r2SCAN molecular dynamics gives the recoil ejection of TiO from the surface of clean TiN(100) after replacing N with 2 O at 8.4 nm⁻² (kick along the outward normal to the group TiO as a whole with ligands that it shared with its neighbours, which has 1 Ti-N, 3 Ti-O and 2 O-Ti bonds to the surface and whose Ti lies 2.55 Å below the highest atom, 0.71 nm² cell at 0 K, one trajectory after a recoil of 12.57 eV) a magnetic moment within the TiO's atomic spheres (at 8.77 fs) of 0.58 μB, a magnetic moment within the TiO's atomic spheres (at 18.26 fs) of 0.79 μB, a magnetic moment within the TiO's atomic spheres (at 28.79 fs) of 0.86 μB, a magnetic moment within the TiO's atomic spheres (at 41.56 fs) of 0.97 μB, a magnetic moment within the TiO's atomic spheres (at 54.63 fs) of 1.20 μB and a magnetic moment within the TiO's atomic spheres (at 74.28 fs) of 1.16 μB.